Q: What does DFT (r2SCAN) give for orthorhombic RbC<sub>3</sub>O<sub>3</sub>N<sub>7</sub> [Pca2<sub>1</sub>]?
A: The heat of formation is 0.06 eV/atom.

Q: What does DFT (r2SCAN) give for monoclinic Pd<sub>2</sub>Cu<sub>3</sub>Zn [C2/m]?
A: The electric field gradient V<sub>zz</sub> at Zn is 3.25 ×10²¹ V/m², the asymmetry parameter of the electric field gradient at Zn is 0.52, the size of the Zn NMR quadrupolar coupling C<sub>Q</sub> is 9.57 MHz and the frequency of the uppermost Zn NQR line is 2.74 MHz.